Calculated properties

r2SCAN+rVV10//rev-vdW-DF2 predicts that CH$_{3}$CHCHC* dissociation to CH$_{3}$CCHC* + H* at the (111) surface of rhodium (remark: not checked against measurements; the slab's lower magnetic state isn't used) has a ΔE$_{rxn}$ (species adsorbed separately) of -0.10 eV.
r2SCAN + SOC + Boltzmann transport with a constant relaxation time gives HfIrSn in P-62m (r2SCAN structure) (remark: the same calculation in r2SCAN missed its lab check on Hall coefficients for a constant mean free path; so anisotropic that a polycrystal's value can lie far from the mean; numerically unsure, as it hardly conducts in one direction) an ordinary Hall coefficient R$_{0}$ at 295 K in a weak field parallel to a (negative for electron-like carriers) of 11.3 ×10⁻¹⁰ m³/C, a low-field ordinary Hall coefficient R$_{H}$ at 295 K for B ∥ c of 49.2 ×10⁻¹⁰ m³/C and a directional mean of the ordinary Hall coefficient for ω$_{cτ}$ ≪ 1 at 295 K (R$_{H}$ < 0 for electrons) of 23.9 ×10⁻¹⁰ m³/C.
PBE0-D3(BJ)//ωB97X-D3(BJ) gives the gas-phase dissociative ionization e⁻ + Zn(MeCp)2 → Zn(MeCp) + MeCp⁺ + 2 e⁻ (remark: not checked against measurements; a ground state's spin is unsure) a reaction threshold energy from thermochemistry at 0 K of 10.33 eV.
HSE predicts that a vacant O site near the interface of amorphous Al$_{2}$O$_{3}$ on bixbyite-phase In$_{2}$O$_{3}$(001) (5.2 Å into the amorphous Al2O3 from interface 1, at a site bonded to 3 Al, Fermi level at the VBM of bixbyite In2O3, against O2 molecules) (remark: one site in one model; the defect moves or rebonds away from this site; not converged with the cell's size; not checked against measurements) has a defect formation energy in charge state +1 of 2.61 eV.
optB88-vdW//r2SCAN+rVV10 gives MoCl5 adsorbed on a full inhibitor layer of hexanethiol (bound by HexSH → C6H13S* + ½ H2; 5.6 per nm²) on TiN (100), bare (1.78 nm² cell) (remark: not checked against measurements; the adsorbed precursor is ionized, so this holds only at about one per cell) a non-dissociative adsorption energy (negative if bound) of -0.88 eV.
rev-vdW-DF2 predicts that the reaction Ru(acac)(CO)* → Ru(acac)* + CO* on Ru(0001) (acac: acetylacetonate) (remark: this method missed its lab check) has a forward activation barrier from the adsorbed reactant of 0.18 eV.
HSE06-D3//r2SCAN+rVV10 predicts that hexafluorobutadiene adsorbed on amorphous HfO2 with 6.7 OH per nm² (coverage 0.84 per nm², intact) (remark: not checked against measurements; one small patch, and a learned potential made the glass) has an adsorption energy (negative if bound) of -0.70 eV.
HSE06 on r2SCAN geometries gives an O atom (bonded to 2 In and 1 Ga; 3.82 Å from the defect) at interstitial H (charge +1; as a hydroxyl; nearest metals Ga at 2.5 Å, Zn at 2.6 Å, In at 2.7 Å, In at 2.9 Å and In at 3.1 Å) in amorphous In-Ga-Zn oxide (In:Ga:Zn = 3:1:1) (remark: such values missed their lab check; a learned potential made the glass; the sign means little, as η is near 1) a ¹⁷O C_Q of 3.79 MHz.